DFT results

Task: estimate the HSE06-D3//r²SCAN+rVV10 result for (benzene)(1,3-cyclohexadiene)ruthenium adsorbed on dried amorphous SiO2, with strained, exposed Si and 1.4 free OH per nm² (undissociated, 0.69 molecules/nm²) (remark: the same calculation in r2SCAN+rVV10 missed its lab check; one small patch, and a learned potential made the glass; the surface is metastable, as it has a lower form).
Answer: E_ads (negative for stable adsorption) -1.18 eV

Q: What does HSE06 on r²SCAN geometries give for an O atom (bonded to 2 Ga and 1 Zn at 1.84 to 1.95 Å) in InGaZnO4 with an amorphous structure (pristine, quenched model 6) (remark: such values missed their lab check; a learned potential made the glass)?
A: The C_Q (e²qQ/h) of ¹⁷O is 3.90 MHz.